[DFT-r2SCAN] PtIn2 intermetallic (#225), +2% biaxial strain in the (001) plane, other dimensions held: density of states within about 0.2 eV of the Fermi level = 0.381 states/eV per atom, mean Fermi velocity = 11.44 10⁵ m/s, energy relative to the unstrained cell = 12.03 meV/atom, mean in-plane stress, positive in tension = 4.165 GPa
[r2SCAN+rVV10] RuW3CN3 (#156): density of states within about 0.2 eV of the Fermi level = 0.585 states/eV per atom
[LAK] body-centered cubic Ta: density of states within about 0.2 eV of the Fermi level = 1.251 states/eV per atom, mean Fermi velocity = 5.823 10⁵ m/s, shear modulus (Hill average) = 62.97 GPa, Young's modulus (Hill average) = 170.4 GPa, elastic constant C11 = 247.8 GPa, elastic constant C12 = 166.9 GPa [measured: shear modulus 68.9 GPa (fiber), Young's modulus 186 GPa (bulk), C11 267 GPa (bcc), C12 154.5 GPa (bcc, 298 K)]
[DFT (LDA)] MnBi (P63/mmc), -0.75% biaxial strain in the (11-20) plane (remark: doubtful): density of states within about 0.2 eV of the Fermi level = 0.842 states/eV per atom
[DFT-r2SCAN] Mn4GaAlB4 (manganese gallium aluminum boride) (#12): density of states within about 0.2 eV of the Fermi level = 0.622 states/eV per atom, spin polarisation near the Fermi level = -39.93 %, largest spin moment on one atom = 2.374 μB
[DFT-PBE] YReOs2Si2 (yttrium rhenium osmium silicide) (#65), at 6 GPa: density of states within about 0.2 eV of the Fermi level = 0.691 states/eV per atom
[DFT-r2SCAN] Ag6ZnSn intermetallic (#25), at 5 GPa: density of states within about 0.2 eV of the Fermi level = 0.310 states/eV per atom
[DFT-PBEsol] Ta3WC4 (tantalum tungsten carbide) (#166), -2% uniaxial strain along [0001]: density of states within about 0.2 eV of the Fermi level = 0.337 states/eV per atom, energy relative to the unstrained cell = 6.295 meV/atom, uniaxial stress, positive in tension = -9.087 GPa
[PBE+D3(BJ)] Sn2VS4Se2 (#156): density of states within about 0.2 eV of the Fermi level = 0.300 states/eV per atom, spin polarisation near the Fermi level = 80.12 %, largest spin moment on one atom = 1.112 μB
[optB88-vdW] RuPdNiSi6 (Imm2): density of states within about 0.2 eV of the Fermi level = 0.264 states/eV per atom
[DFT-r2SCAN] β-Sn-type InSb: density of states within about 0.2 eV of the Fermi level = 0.385 states/eV per atom, mean Fermi velocity = 12.56 10⁵ m/s
[DFT-r2SCAN] Cu3PS4 (#6), -0.8% biaxial strain in the (001) plane: density of states within about 0.2 eV of the Fermi level = 0.379 states/eV per atom, energy relative to the unstrained cell = 1.315 meV/atom, mean in-plane stress, positive in tension = -1.352 GPa
[DFT-r2SCAN] TiS (titanium sulfide) (#194), +0.75% biaxial strain in the (0001) plane: density of states within about 0.2 eV of the Fermi level = 0.677 states/eV per atom, mean Fermi velocity = 2.716 10⁵ m/s, energy relative to the unstrained cell = 1.326 meV/atom, mean in-plane stress, positive in tension = 1.640 GPa
[DFT-PBEsol] Ti2LaSbO6 (#8), at 4 GPa: density of states within about 0.2 eV of the Fermi level = 0.134 states/eV per atom
[DFT-PBE] RhMg intermetallic (#221), on the lattice of RhAl: density of states within about 0.2 eV of the Fermi level = 0.727 states/eV per atom
[DFT-PBE] Sr2N (strontium nitride) (#166), +1% uniaxial strain along [0001]: density of states within about 0.2 eV of the Fermi level = 0.320 states/eV per atom, mean Fermi velocity = 4.673 10⁵ m/s, energy relative to the unstrained cell = 0.388 meV/atom, uniaxial stress, positive in tension = 0.411 GPa
[DFT (LDA)] ordered Si0.5Sn0.5 (#8), +1.5% uniaxial strain along [010], other dimensions held: density of states within about 0.2 eV of the Fermi level = 0.065 states/eV per atom, energy relative to the unstrained cell = 2.155 meV/atom, uniaxial stress, positive in tension = 1.715 GPa
[LAK] TiCaB4C4 (#83), -3% biaxial strain in the (001) plane: density of states within about 0.2 eV of the Fermi level = 0.131 states/eV per atom
[DFT-PBEsol] TiMo6 (Fmmm), -2.4% biaxial strain in the (010) plane: density of states within about 0.2 eV of the Fermi level = 0.690 states/eV per atom, mean in-plane stress, positive in tension = -10.75 GPa
[DFT (LDA)] SnC (tin carbide) (#187): density of states within about 0.2 eV of the Fermi level = 0.467 states/eV per atom, mean Fermi velocity = 8.042 10⁵ m/s
[DFT-PBE] Pd4Pt2GeSi2 (#38), +1.6% uniaxial strain along [001], other dimensions held: density of states within about 0.2 eV of the Fermi level = 0.212 states/eV per atom, energy relative to the unstrained cell = 2.160 meV/atom, uniaxial stress, positive in tension = 2.865 GPa
[DFT-r2SCAN] InZr2C MAX phase, +2% biaxial strain in the (0001) plane, other dimensions held (remark: doubtful: the average over energy may be far from the value at the Fermi level itself, and can even change the other way): density of states within about 0.2 eV of the Fermi level = 0.268 states/eV per atom
[DFT (LDA)] TaGe2 (tantalum germanide) (#139), +1% uniaxial strain along [100]: density of states within about 0.2 eV of the Fermi level = 0.268 states/eV per atom, mean Fermi velocity = 7.939 10⁵ m/s, energy relative to the unstrained cell = 0.995 meV/atom, uniaxial stress, positive in tension = 2.109 GPa
[GFN1-xTB (tight binding)] ZrWS4 (zirconium tungsten sulfide) (#187), -2% biaxial strain in the (0001) plane (remark: doubtful: it relaxed to a cell whose proportions differ from the given one's by over 8%): density of states within about 0.2 eV of the Fermi level = 0.170 states/eV per atom, energy relative to the unstrained cell = 9.844 meV/atom, mean in-plane stress, positive in tension = -4.259 GPa